Computed values

Within r2SCAN, Cd4HgSTe4 (R3m) is found to have a direction-averaged hole mass mh (harmonic mean) of 0.122 m_e.
Within PBEsol, Li2ZnThTe4 (P2/m) is found to have a direction-averaged hole mass mh (harmonic mean) of 0.424 m_e.
CdSn2I3Br3 (Cm) was studied in LDA, where its direction-averaged hole mass mh (harmonic mean) equals 0.601 m_e and its maximum phonon frequency at Γ (simulation cell) equals 153.2 1/cm.
Fr2TlScCl6 (Fm-3m) was studied in AK13, where its direction-averaged hole mass mh (harmonic mean) equals 0.792 m_e.